the reaction Al(MeCp)Cl2* → Al(MeCp)Cl* + Cl* on Al-terminated D023-ZrAl3(110) was studied in RPBE//rev-vdW-DF2 (remark: this method puts whole depositions too far uphill), where its reaction energy with each species adsorbed separately equals -0.13 eV.
Within rev-vdW-DF2//r2SCAN+rVV10, the etch step F2(g) → F (on the site's neighbour Si) + F (on the site's own Si), with the surface's Si-Si (the named bond) parted (the first reaction of F2 near the Si-Si chain bond of (*Si)(*SiH)2SiH) on Si(110), with one H on each top Si atom (1.25 nm² cell) (remark: not checked against measurements) is found to have an energy of the product state with respect to the non-interacting reactants of -6.50 eV.
Within rev-vdW-DF2//r2SCAN+rVV10, the reaction BH2* → BH* + H* (decomposition of an adsorbed fragment; the group's H moves to a surface Ge atom that is three or more bonds from its site, and its B atom bonds to a surface Ge atom that is two bonds from its site) at the two atoms of one dimer (Ge-BH2 and Ge-H) on otherwise clean Ge(001) surface in its 2×1 reconstruction under −1.5% in-plane strain (2.48 nm² simulation cell) (remark: not checked against measurements; the surface rearranged as it relaxed) is found to have a reaction energy for forming the product at the most favourable site found of 0.17 eV.
Within rev-vdW-DF2, the surface reaction CHOH_ads → COH_ads + H_ads on C54-type TiSi2(131) terminated by both Si and Ti atoms (axis convention a < b < c) (remark: not checked against measurements) is found to have a reaction energy with each species adsorbed separately of 0.33 eV.
Within rev-vdW-DF2//r2SCAN+rVV10, the reaction O-H* + O-HfCl3* → (O)2HfCl2* + HCl (later ligand exchange; following O-H* + HfCl4 → O-HfCl3* + HCl; the grafted Hf is bonded to one O and two OH of the surface) on hydroxylated α-Al2O3(0001), with 15.3 bridging OH per nm² (1.37 nm² cell) (remark: not checked against measurements) is found to have an energy change of reaction to the separated products at the most favorable site identified of 1.46 eV.
Within RPBE//rev-vdW-DF2, the dissociation of adsorbed AlH2Cl into adsorbed AlHCl and H on the Al/Ru-terminated RuAl(110) surface (remark: this method puts whole depositions too far uphill) is found to have a reaction energy with each species adsorbed separately of 0.05 eV.
Within RPBE//r2SCAN+rVV10, the etch step *NiBr + *Br → NiBr2(g) (the Ni is an adatom, and takes Br from the terrace) on Ni(111) with 1.2×10¹⁴ Br/cm² on its terrace (in-plane supercell area: 0.83 nm2) (remark: not checked against measurements) is found to have a ΔE_rxn (to adsorbed products) of -0.11 eV.
the splitting of SiBr2N(CH3)2* into N(CH3)2* and SiBr2* on the scandium/silicon-terminated (010) face of ScSi (c the shortest axis, b the longest) was studied in r2SCAN+rVV10//rev-vdW-DF2 (remark: not checked against measurements), where its reaction energy with each species adsorbed separately equals -0.58 eV.